bare rutile TiO2(110), C atom (in C3H9Si; bonded to 3 H and Si; C-Si 1.88 Å) of reacted SiMe3Cl (split into C3H9Si (on O) and Cl (on Ti)), coverage 0.87 per nm² / r2SCAN ΔSCF on r2SCAN+rVV10 geometries (remark: its lab check passed, but had no case like this; other products may be lower) / C 1s core-level binding energy (CLBE, from the surface's pre-adsorption vacuum level, aligned to one measured peak) 289.53 eV
α-cristobalite SiO2(101) with 2.4 OSiMe3 and 2.4 OH per nm², C atom (in a molecule with no bond to the surface; bonded to 3 H and N; one of 6 alike) of intact adsorbed SiH(NMe2)3, coverage 0.61 per nm² / r2SCAN ΔSCF on r2SCAN+rVV10 geometries (remark: its lab check passed, but had no case like this; one of several forms of this termination) / C 1s core-level binding energy (CLBE, from the surface's pre-adsorption vacuum level, aligned to one measured peak) 290.33 eV
hydroxylated m-HfO2(-111) with terminal and bridging OH coverages of 2.3 and 2.3 nm⁻², C atom (in C12H30N4W; bonded to 3 H and N; C-N 1.48 Å) of reacted W(NtBu)2(NMe2)2 (turned into C12H31N4OW (with OH from the slab, on Hf and O)), coverage 0.57 per nm² / r2SCAN ΔSCF on r2SCAN+rVV10 geometries (remark: its lab check passed, but had no case like this; other products may be lower) / C 1s core-level binding energy (CLBE, from the surface's pre-adsorption vacuum level, aligned to one measured peak) 289.61 eV
Cl:Si0.5Ge0.5(100)-(2×1) with both atoms of every dimer singly Cl-terminated, C atom (in CH3AlCl; bonded to 3 H and Al) of reacted AlMe2Cl (split into CH3AlCl2 (with Cl from the slab, on Cl) and CH3 (on Si)), coverage 0.82 per nm² / PBEsol ΔSCF on r2SCAN+rVV10 geometries (remark: its lab check passed, but had no case like this; one random arrangement of the alloy; other products may be lower) / C 1s core-level binding energy (CLBE, from the surface's pre-adsorption vacuum level, aligned to one measured peak) 288.71 eV
bare α-Al2O3(0001), C atom (bonded to N and 3 C) of intact adsorbed Ta(NtBu)(NEt2)3, coverage 0.73 per nm² / r2SCAN ΔSCF on r2SCAN+rVV10 geometries (remark: its lab check passed, but had no case like this; partly dissociated, with a bond stretched by over 18%) / C 1s core-level binding energy (CLBE, from the surface's pre-adsorption vacuum level, aligned to one measured peak) 291.50 eV
clean InP(110) slab, C atom (in C2H6N; bonded to 3 H and N; one of 2 alike) of the adsorbed product of the step Ti(NMe2)4 → Ti(NMe2)3* + NMe2*, coverage 0.68 per nm² / r2SCAN ΔSCF on r2SCAN+rVV10 geometries (remark: its lab check passed, but had no case like this; the product may have lower forms) / C 1s core-level binding energy (CLBE, from the surface's pre-adsorption vacuum level, aligned to one measured peak) 289.70 eV
(0001)-oriented β-Si3N4 with surface concentrations of 6.0 × 10¹⁴ NH2/cm² and 6.0 × 10¹⁴ NH/cm², C atom (in a molecule with no bond to the surface; bonded to 3 H and N; one of 10 alike) of intact adsorbed Ta(NMe2)5, coverage 0.67 per nm² / HSE06 ΔSCF on r2SCAN+rVV10 geometries (remark: its lab check passed, but had no case like this) / C 1s core-level binding energy (CLBE, from the surface's pre-adsorption vacuum level, aligned to one measured peak) 289.97 eV
Si(100)-2×1 surface saturated with H–Si–Si–OH dimers, all oriented the same way within a row, C atom (in a molecule with no bond to the surface; bonded to N and 2 C; C-N 1.37 Å, C-C 1.40 to 1.41 Å) of intact adsorbed benzotriazole, coverage 0.85 per nm² / r2SCAN ΔSCF on r2SCAN+rVV10 geometries (remark: its lab check passed, but had no case like this; the surface is metastable, as it has a lower form) / C 1s core-level binding energy (CLBE, from the surface's pre-adsorption vacuum level, aligned to one measured peak) 290.74 eV
bare hexagonal La2O3(0001) surface, C atom (in C4F3; bonded to C and F, and to O of the surface; C-C 1.34 Å, C-F 1.36 Å, C-surface O 1.26 Å) of reacted hexafluorobutadiene (split into 3 × F (on La) and C4F3 (on La and O)), coverage 0.83 per nm² / PBEsol ΔSCF on r2SCAN+rVV10 geometries (remark: its lab check passed, but had no case like this; other products may be lower; a little less sure, as it converged slowly) / C 1s core-level binding energy (CLBE, from the surface's pre-adsorption vacuum level, aligned to one measured peak) 293.61 eV
distorted form of the adsorbate-free c-TaN(100) surface, C atom (bonded to 3 H and C; one of 6 alike) of intact adsorbed W(NtBu)2(NMe2)2, coverage 0.65 per nm² / RPBE ΔSCF on r2SCAN+rVV10 geometries (remark: its lab check passed, but had no case like this; the thin slab distorts; the surface is metastable, as it has a lower form; the slab is probably too thin, so it may be 0.4 eV off; at best metastable, as a reacted form is lower; a bond of the surface opens; the hole is probably overscreened in this small cell; a charge-transfer final state, so the main line may lie higher) / C 1s BE (vs. E_F, one-point calibration to experiment) 285.85 eV
Ta2O5 (amorphous, 4.7 surface OH per nm²), C atom (in CH3AlCl; bonded to 3 H and Al) of the adsorbed product of the step O-H* + AlMe2Cl → O-AlMeCl* + CH4, coverage 0.79 per nm² / r2SCAN ΔSCF on r2SCAN+rVV10 geometries (remark: its lab check passed, but had no case like this; one small patch, and a learned potential made the glass; the surface is metastable, as it has a lower form; the product may have lower forms) / C 1s core-level binding energy (CLBE, from the surface's pre-adsorption vacuum level, aligned to one measured peak) 287.56 eV
Pt(111) with one fcc-bound O atom per four top-layer Pt atoms (2×2 periodicity), C atom (in C5H5; bonded to H and 2 C; one of 2 alike) of the adsorbed product of the step RuCp2 → Ru(C5H5)* + C5H5*, coverage 0.94 per nm² / RPBE ΔSCF on r2SCAN+rVV10 geometries (remark: its lab check passed, but had no case like this; the program warned about the relaxation's electronic state; the product may have lower forms) / C 1s BE (vs. E_F, one-point calibration to experiment) 283.47 eV
Ru(0001) with one hcp-bound O atom per four top-layer Ru atoms (2×2 periodicity), C atom (bonded to 3 H and C; one of 6 alike) of intact adsorbed SiH2(NHtBu)2, coverage 0.57 per nm² / RPBE ΔSCF on r2SCAN+rVV10 geometries (remark: its lab check passed, but had no case like this; at best metastable, as a reacted form is lower) / C 1s BE (vs. E_F, one-point calibration to experiment) 284.41 eV
clean TiN(100) slab, C atom (in C9H24N3Zr; bonded to 2 H, N and C; C-N 1.45 Å, C-C 1.53 Å; one of 2 alike) of the adsorbed product of the step Zr(NEtMe)4 → Zr(NEtMe)3* + NEtMe*, coverage 0.86 per nm² / RPBE ΔSCF on r2SCAN+rVV10 geometries (remark: its lab check passed, but had no case like this; the product may have lower forms; the hole is probably overscreened in this small cell) / C 1s BE (vs. E_F, one-point calibration to experiment) 286.52 eV
hydroxyl-covered monoclinic ZrO2(-111) with a bridging OH density of 4.5 × 10¹⁴ cm⁻², C atom (in C9H17N2O3Zr; bonded to H, 2 C and Zr; one of 5 alike) of the adsorbed product of the step O-Zr(C5H5)(NMe2)2* + O3 → O-Zr(C5H5)(NMe2)(NMeCH2-OOOH)* (earlier: ZrCp(NMe2)3 binds at O-H and loses NMe2 as HNMe2), coverage 0.75 per nm² / r2SCAN ΔSCF on r2SCAN+rVV10 geometries (remark: its lab check passed, but had no case like this; the product may have lower forms) / C 1s core-level binding energy (CLBE, from the surface's pre-adsorption vacuum level, aligned to one measured peak) 289.15 eV
InGaZnO4 (amorphous, 6.9 surface OH per nm²), C atom (bonded to 3 H and C; one of 4 alike) of intact adsorbed Hf(NEtMe)4, coverage 0.43 per nm² / HSE06 ΔSCF on r2SCAN+rVV10 geometries (remark: its lab check passed, but had no case like this; one small patch, and a learned potential made the glass; the surface is metastable, as it has a lower form; at best metastable, as a reacted form is lower) / C 1s core-level binding energy (CLBE, from the surface's pre-adsorption vacuum level, aligned to one measured peak) 289.84 eV
bare Ir(111), C atom (in C10H9Co2O4; bonded to O and Co; one of 2 alike) of reacted dicobalt hexacarbonyl tert-butylacetylene (split into C10H9Co2O4 (on Ir), 2 × CO (on Ir) and H (on Ir)), coverage 0.63 per nm² / RPBE ΔSCF on r2SCAN+rVV10 geometries (remark: its lab check passed, but had no case like this; other products may be lower) / C 1s BE (vs. E_F, one-point calibration to experiment) 285.59 eV
clean GaN(10-10) slab, C atom (bonded to 2 O, and to N of the surface) of intact adsorbed CO2, coverage 1.01 per nm² / HSE06 ΔSCF on r2SCAN+rVV10 geometries (remark: its lab check passed, but had no case like this; less sure, as electrons probably drifted into a level that the hole pulls down) / C 1s core-level binding energy (CLBE, from the surface's pre-adsorption vacuum level, aligned to one measured peak) 293.98 eV
fluorinated wurtzite-phase ZnO(10-10) carrying 11.9 F/nm², C atom (in C5HF6O2; bonded to 3 F and C; one of 2 alike) of reacted hexafluoroacetylacetone (enol) (split into C5HF6O2 (on Zn) and H (on O)), coverage 0.75 per nm² / HSE06 ΔSCF on r2SCAN+rVV10 geometries (remark: its lab check passed, but had no case like this; the surface is metastable, as it has a lower form; other products may be lower) / C 1s core-level binding energy (CLBE, from the surface's pre-adsorption vacuum level, aligned to one measured peak) 298.75 eV
hydroxylated bixbyite In2O3(111) surface with 3.4 bridging OH groups per nm², C atom (in C12H33HfN4; bonded to 3 H and N; C-N 1.48 Å) of reacted Hf(NEtMe)4 (turned into C12H33HfN4 (with H from the slab, on O)), coverage 0.56 per nm² / HSE06 ΔSCF on r2SCAN+rVV10 geometries (remark: its lab check passed, but had no case like this; other products may be lower) / C 1s core-level binding energy (CLBE, from the surface's pre-adsorption vacuum level, aligned to one measured peak) 290.65 eV
bare Mo(110), C atom (bonded to 3 H and C; one of 4 alike) of intact adsorbed Hf(NEtMe)4, coverage 0.65 per nm² / r2SCAN ΔSCF on r2SCAN+rVV10 geometries (remark: its lab check passed, but had no case like this; a charge-transfer final state, so the main line may lie higher) / C 1s BE (vs. E_F, one-point calibration to experiment) 285.44 eV
clean AlN(10-10) slab, C atom (bonded to 2 F and 2 C; one of 4 alike) of intact adsorbed octafluorocyclobutane, coverage 1.08 per nm² / r2SCAN ΔSCF on r2SCAN+rVV10 geometries (remark: its lab check passed, but had no case like this; less sure, as electrons probably drifted into a level that the hole pulls down) / C 1s core-level binding energy (CLBE, from the surface's pre-adsorption vacuum level, aligned to one measured peak) 296.40 eV
clean Pd(111), C atom (bonded to H and 2 C, and to Pd of the surface; one of 5 alike) of intact adsorbed aniline, coverage 0.95 per nm² / r2SCAN ΔSCF on r2SCAN+rVV10 geometries (remark: its lab check passed, but had no case like this) / C 1s BE (vs. E_F, one-point calibration to experiment) 284.31 eV
clean MgO(100) slab, C atom (bonded to 3 H and N; one of 4 alike) of intact adsorbed Hf(NEtMe)4, coverage 0.71 per nm² / r2SCAN ΔSCF on r2SCAN+rVV10 geometries (remark: its lab check passed, but had no case like this) / C 1s core-level binding energy (CLBE, from the surface's pre-adsorption vacuum level, aligned to one measured peak) 289.91 eV